r2SCAN predicts that HfRh3 (Pm-3m) has a λep of 0.373 and an electron mean free path at 300 K of 7.946 nm.